First-principles data

- a shorted capacitor of polar (Pca21) ZrO2 (001) between Mo(110) electrodes, 8 cation planes thick, bcc Mo strained to fit the film, abrupt single-domain model, polarization counted from cubic fluorite, polarized from bottom to top, with one O moved from the film's outermost layer into the electrode at the top interface, one per 80 Å², neutral cell, planes counted from the interface that the polarization points away from: r2SCAN+rVV10 (remark: not checked against measurements) band shift due to the defect at cation plane 1, relative to EF 0.01 eV, band shift due to the defect at cation plane 2, relative to EF 0.03 eV, band shift due to the defect at cation plane 3, relative to EF 0.05 eV, band shift due to the defect at cation plane 4, relative to EF 0.07 eV, band shift due to the defect at cation plane 5, relative to EF 0.08 eV, band shift due to the defect at cation plane 6, relative to EF 0.09 eV